First-principles data

According to LC-ωPBE-D3(BJ)/SMD//B3LYP-D4 with no outer waters, the aqueous conversion of [Ce(C3H3O4)(H2O)7]³⁺ (tricapped trigonal prismatic, singlet, ligand bound by 2 carboxyl O, protonated at carboxyl O) to [Ce(C3H4O4)(OH)(H2O)6]³⁺ (square antiprismatic, singlet, ligand bound by 1 carboxyl O, protonated at carboxyl O ×2) (balanced by liquid water; ligand, in any protonation state: malonate) (remark: not checked against measurements) has a ΔG⦵ at 25 °C of -5.6 kJ/mol.
At the r2SCAN+rVV10//rev-vdW-DF2 level, the reaction Al(CH3)3Cl* + ZrCpCl2* → Zr(CH3)CpCl2* + Al(CH3)2Cl* on Al-terminated D023-ZrAl3(110) (remark: the same calculation in rev-vdW-DF2 missed its lab check) shows an activation energy relative to the separately adsorbed reactants of 1.09 eV.